First-principles data

Sr2NiIrO6 (strontium nickel iridium oxide) (P2_1/c, no. 14) by PBE → density 6.99 g/cm^3, ΔE vs. competing phases 13 meV/atom, cohesive energy 5.04 eV/atom
Li3BN2 (I-42d) by r²SCAN → density 2.44 g/cm^3, ΔE vs. competing phases 395 meV/atom, cohesive energy 3.98 eV/atom; vs expt.: Li3BN2 (α, tetragonal, P42212): density = 1.747 g/cm³ (calculated from X-ray cell)
BaAl2Se4 (barium aluminum selenide) (Cccm, no. 66) by HSE06 → theoretical Eg^dir 4.14 eV, density 4.11 g/cm^3; vs expt.: BaAl2Se4 (P4/nnc): density = 4.18 g/cm³ (directly measured density)
Li2Ca2MgO4 (lithium calcium magnesium oxide) (R-3m, no. 166) by r²SCAN → average volume per atom 11 Å3/atom
RbAuF4 (rubidium gold fluoride) (C2/m, no. 12) by HSE06 → theoretical Eg^dir 4.89 eV
Ca3PI3 (Pm-3m, no. 221) by HSE06 → theoretical electronic band gap 2.1 eV
CuRuO3 (copper ruthenium oxide) (Im-3, no. 204) by r²SCAN → average volume per atom 10 Å3/atom
CsBi (P21/c) by PBE → net magnetization 0.0 μB per atom
Au-Tl-In compound Au4TlIn4 (I422, no. 97) by r²SCAN → average volume per atom 26 Å3/atom
LiCdVO4 (lithium cadmium vanadium oxide) (Cmcm, no. 63) by r²SCAN → average volume per atom 12 Å3/atom
CrGeO4 (I4_1md, no. 109) by r2SCAN+U → largest site-resolved magnetic moment 1.84 μ_B, magnetisation μ0M 0.41 T, Fermi-level spin polarization magnitude 100 %, energetic preference for ferromagnetism over the lowest-lying alternative ordering 29.6 meV per magnetic atom
ordered Sr0.5Ca0.5I2 (P2/m, no. 10) by HSE06 → theoretical electronic band gap 4.5 eV